Computed values

We ran DFT-PBEsol on Fe3CrTa4 (No. 139) and found that its DOS near EF (about ±0.4 eV) is 0.798 states/eV per atom, its spin polarization P close to the Fermi level is 39.19 % and its largest atomic spin magnetic moment is 1.003 Bohr magnetons.